According to DFT-r2SCAN, NiCr3S6 in R-3 has a log-log slope of magnetic moment versus volume of 0.68 and a hydrostatic bulk modulus of 68.0 GPa.
At the DFT-r2SCAN level, orthorhombic TiPd martensite shows a log-log slope of magnetic moment versus volume of 0.88 and a hydrostatic bulk modulus of 161 GPa.